PuH3 (space group P63/mmc), La substituting for Pu, 1 in 6 by PBEsol → substitutional energy -0.4 eV
trigonal Cd₂ZnSe₃ (space group #156), In_Cd (site 2 of 2), on 1 of 8 sublattice sites by PBEsol → substitutional energy 0.8 eV